First-principles data

We ran r2SCAN meta-GGA on the (010) face of Co3B (tricobalt boride) (Cmcm) and found that its surface energy γ is 2.45 J/m^2. We ran r2SCAN meta-GGA on Ca3SiSe5 (P21/m) and found that its theoretical min. direct gap is 1.86 eV.